First-principles data

formula & symmetry & case & theory & result \\
\hline
ordered Mg0.25Cd0.5Zn0.25Te & I-4 & - & r2SCAN+rVV10 & crystallographic density Dx 5.26 g/cm^3; formation energy ΔEcp relative to the most competing phases 8 meV atom⁻¹; cohesion energy 2.66 eV per atom \\
Tl2CS3 & C2/c & - & r2SCAN & r2SCAN high-frequency relative permittivity 7.17 \\
magnesium oxide (Mg21O20) & Pmmm & - & r2SCAN & formation energy ΔEcp relative to the most competing phases 124 meV atom⁻¹; N(EF) 0.05 per eV per atom \\
barium aluminum arsenide (BaAl2As2) & P21/c & - & r2SCAN+rVV10 & atomic volume 25.8 A^3/atom \\
KBa3Zn3Al2Si18 & P23 & - & r2SCAN & average vacancy-set energy 1.97 eV \\
Sc-Tc-Ga compound Sc2Tc3Ga & P63/mmc & - & PBEsol & crystallographic density Dx 7.67 g/cm^3; N(EF) 0.64 per eV per atom \\
lead mercury indium telluride (PbHg3In2Te8) & P-4 & - & r2SCAN+rVV10 & total magnetic moment per atom 0.00 μB per atom \\
Rb5Na2Ag8V5O20 & I-4 & - & r2SCAN+rVV10 & electron band mass 1.46 m0 \\
ordered PdHg0.75Cd0.25 (114) & I4/mmm & - & r2SCAN & WF 4.58 eV \\
VO(SeO3)F & P21 & - & r2SCAN+rVV10 & atomic volume 13.1 A^3/atom \\
titanium manganese silicide (Ti3Mn2Si3) & P63/mcm & - & r2SCAN & maximum local moment m_max 2.22 μB; net magnetization 0.36 T; magnitude of the spin polarization at the Fermi level 13 %; energy change from FM to the most stable non-FM ordering 7 meV per magnetic atom \\
Na-Ca-Mg-Rh compound NaCa2Mg8Rh4 & I4/mmm & (001)-oriented surface & r2SCAN & specific surface energy 0.91 J m⁻² \\